First-principles data

Within PBEsol ΔSCF on r2SCAN+rVV10 geometries, a C atom (bonded to 3 H and C) of intact adsorbed AlMe2(OiPr) on fluorinated monoclinic HfO2(-111), with 18.3 F per nm² (coverage 0.76 per nm²) (remark: not checked against measurements; the surface is metastable, as it has a lower form; a bond of the surface opens) is found to have a core-level C 1s binding-energy shift (relative to C bonded to 3 H and C in gaseous AlMe2(OiPr)) of 1.51 eV.

A C atom (bonded to H and 2 C, and to Ru of the surface; C-C 1.44 to 1.45 Å, C-surface Ru 2.42 Å) of intact adsorbed Mo(C6H6)2 on bare Ru(0001) (coverage 0.99 per nm²) was studied in r2SCAN ΔSCF on r2SCAN+rVV10 geometries (remark: not checked against measurements; partly dissociated, with a bond stretched by over 18%; at best metastable, as a reacted form is lower), where its core-level C 1s binding-energy shift (relative to C bonded to H, 2 C and Mo in gaseous Mo(C6H6)2, after adding the adsorbate-free surface's work function) equals -0.38 eV, its initial-state part of the C 1s shift (relative to C bonded to H, 2 C and Mo in gaseous Mo(C6H6)2, after adding the adsorbate-free surface's work function) equals 2.12 eV and its final-state (screening) part of the C 1s shift (relative to C bonded to H, 2 C and Mo in gaseous Mo(C6H6)2, after adding the adsorbate-free surface's work function) equals -2.50 eV.

A C atom (bonded to N and 4 Ti of the surface) of reacted CF (split into C (on N and Ti) and F (on Ti)) on bare TiN(100) (coverage 0.86 per nm²) was studied in r2SCAN ΔSCF on r2SCAN+rVV10 geometries (remark: not checked against measurements; other products may be lower), where its core-level C 1s binding-energy shift (relative to C bonded to 4 H in gaseous CH4, after adding the adsorbate-free surface's work function) equals -4.87 eV, its initial-state part of the C 1s shift (relative to C bonded to 4 H in gaseous CH4, after adding the adsorbate-free surface's work function) equals 0.39 eV and its final-state (screening) part of the C 1s shift (relative to C bonded to 4 H in gaseous CH4, after adding the adsorbate-free surface's work function) equals -5.26 eV.

A C atom (in C2H6N; bonded to 3 H and N; one of 2 alike) of reacted Sn(NMe2)4 (split into C6H18N3Sn (on Cu) and C2H6N (on Cu)) on clean (111) surface of copper (surface concentration Γ = 0.67 nm⁻²) was studied in RPBE ΔSCF on r2SCAN+rVV10 geometries (remark: not checked against measurements; other products may be lower), where its core-level C 1s binding-energy shift (relative to C bonded to 3 H and N in gaseous Sn(NMe2)4, after adding the adsorbate-free surface's work function) equals -1.31 eV.

A substitutional vanadium impurity in carbon (#227) (charge +1, atom: C with 3 C at 1.54 Å and 1 V at 2.07 Å, 2.1 Å from the defect) was studied in PBEsol ΔSCF on r2SCAN geometries (remark: such values missed their lab check; one k-point can split like atoms by about 0.3 eV), where its core-level C 1s binding-energy shift (relative to the perfect crystal) equals -0.57 eV.

Within r2SCAN ΔSCF on r2SCAN+rVV10 geometries, a C atom (in C3H9Si; bonded to 3 H and Si; one of 3 alike) of the adsorbed product of the step O-H* + SiMe3(NMe2) → O-SiMe3* + HNMe2 on hydroxylated α-Al2O3(0001) surface with 5.1 terminal and 5.1 bridging OH groups per nm² (surface concentration Γ = 0.73 nm⁻²) (remark: not checked against measurements; the product may have lower forms) is found to have a core-level C 1s binding-energy shift (relative to C bonded to 3 H and Si in gaseous SiMe3(NMe2)) of -0.40 eV, an initial-state part of the C 1s shift (relative to C bonded to 3 H and Si in gaseous SiMe3(NMe2)) of 0.28 eV and a final-state (screening) part of the C 1s shift (relative to C bonded to 3 H and Si in gaseous SiMe3(NMe2)) of -0.68 eV.

Within PBEsol ΔSCF on r2SCAN+rVV10 geometries, a C atom (bonded to 3 H and N; one of 4 alike) of intact adsorbed W(NtBu)2(NMe2)2 on pristine MgO(100) (surface concentration Γ = 0.57 nm⁻²) (remark: not checked against measurements) is found to have a core-level C 1s binding-energy shift (relative to C bonded to 3 H and N in gaseous W(NtBu)2(NMe2)2) of -1.08 eV.

Within r2SCAN ΔSCF, the (S_As + C_As) complex in gallium monoarsenide (charge 0, atom: C with 4 Ga at 2.02 to 2.06 Å, part of the defect) (remark: such values missed their lab check; one k-point can split like atoms by about 0.3 eV) is found to have a core-level C 1s binding-energy shift (relative to C on As's site at charge -1) of 0.31 eV, an initial-state part of the C 1s shift (relative to C on As's site at charge -1) of 0.30 eV and a final-state (screening) part of the C 1s shift (relative to C on As's site at charge -1) of 0.01 eV.